ferroelectric Pca2_1 HfO2(111) film sandwiched between Ru(0001) electrodes under short-circuit conditions, 6 cation planes thick, hcp Ru strained to fit the film, abrupt single-domain model, polarization counted from cubic fluorite, with 1/2 O added for each outermost cation at its top interface, polarized away from the top interface by r2SCAN+rVV10 (remark: not checked against measurements) -> P⊥ (E = 0, mid-film structure, vs. cubic fluorite) 28.4 μC/cm2, electric flux density at the center of the film 27.4 μC/cm2, relative change in out-of-plane lattice spacing from bulk to film center at the same in-plane lattice 0.1 %, avg. out-of-plane polar cation–anion offset (bulk) 0.17 Å
ferroelectric Pca2_1 ZrO2(111) film sandwiched between Ru(0001) electrodes under short-circuit conditions, 6 cation planes thick, hcp Ru strained to fit the film, abrupt single-domain model, polarization counted from cubic fluorite, with 1/2 O added for each outermost cation at its top interface, polarized away from the top interface by r2SCAN+rVV10 (remark: not checked against measurements) -> P⊥ (E = 0, mid-film structure, vs. cubic fluorite) 28.9 μC/cm2, electric flux density at the center of the film 28.1 μC/cm2, relative change in out-of-plane lattice spacing from bulk to film center at the same in-plane lattice 0.0 %, avg. out-of-plane polar cation–anion offset (bulk) 0.17 Å
ferroelectric Pca2_1 Hf0.5Zr0.5O2(001) film sandwiched between Mo(110) electrodes under short-circuit conditions, 8 cation planes, ordered alloy, bcc Mo strained to fit the film, single-domain abrupt model, P vs cubic fluorite, top-interface electrode layer of Nb instead of Mo, P↓ away from the top by r2SCAN+rVV10 (remark: not checked against measurements) -> P⊥ (E = 0, mid-film structure, vs. cubic fluorite) 59.3 μC/cm2, electric flux density at the center of the film 60.8 μC/cm2, relative change in out-of-plane lattice spacing from bulk to film center at the same in-plane lattice -0.2 %, avg. out-of-plane polar cation–anion offset (bulk) 0.29 Å
polar orthorhombic Hf0.5Zr0.5O2(111) thin film (space group Pca2_1) with rhodium (111) top and bottom electrodes shorted together, 6 cation planes thick, ordered alloy, fcc Rh strained to fit the film, abrupt single-domain model, polarization counted from cubic fluorite, with 1/2 H added for each outermost cation at its top interface, polarized toward the top interface by r2SCAN+rVV10 (remark: not checked against measurements) -> P⊥ (E = 0, mid-film structure, vs. cubic fluorite) 33.7 μC/cm2, electric flux density at the center of the film 34.1 μC/cm2, relative change in out-of-plane lattice spacing from bulk to film center at the same in-plane lattice 0.0 %, avg. out-of-plane polar cation–anion offset (bulk) 0.17 Å
polar orthorhombic Hf0.5Zr0.5O2(001) thin film (space group Pca2_1) with nickel (001) top and bottom electrodes shorted together, single-domain ordered-alloy film of 6 cation layers, abrupt interfaces, fcc-Ni coherently strained to the film, cubic fluorite as the polarization reference by r2SCAN+rVV10 (remark: not checked against measurements; rough, as the film has no bulk-like middle) -> P⊥ (E = 0, mid-film structure, vs. cubic fluorite) 59.8 μC/cm2, relative change in out-of-plane lattice spacing from bulk to film center at the same in-plane lattice -0.7 %
ferroelectric Pca2_1 Hf0.5Zr0.5O2(001) film sandwiched between W(110) electrodes under short-circuit conditions, 8 cation planes thick, ordered alloy, bcc W strained to fit the film, abrupt single-domain model, polarization relative to cubic fluorite, Ta replacing the metal in the top electrode's first plane, P pointing toward the top interface by r2SCAN+rVV10 (remark: not checked against measurements) -> P⊥ (E = 0, mid-film structure, vs. cubic fluorite) 53.5 μC/cm2, electric flux density at the center of the film 53.3 μC/cm2, relative change in out-of-plane lattice spacing from bulk to film center at the same in-plane lattice -0.1 %, avg. out-of-plane polar cation–anion offset (bulk) 0.29 Å
wurtzite Ga0.67Sc0.33N(0001) film sandwiched between Si-terminated NiSi2(111) electrodes under short-circuit conditions, t = 8 cation planes, chain-ordered alloy with zigzag chains of the less abundant cation, fluorite NiSi2 lattice-matched to the film by strain, abrupt single-domain model by r2SCAN+rVV10 (remark: not checked against measurements) -> out-of-plane zero-field polarization of the structure at the film center, relative to the layered hexagonal phase 114.9 μC/cm2, electric flux density at the center of the film 114.7 μC/cm2, relative change in out-of-plane lattice spacing from bulk to film center at the same in-plane lattice 0.1 %, avg. out-of-plane polar cation–anion offset (bulk) 0.58 Å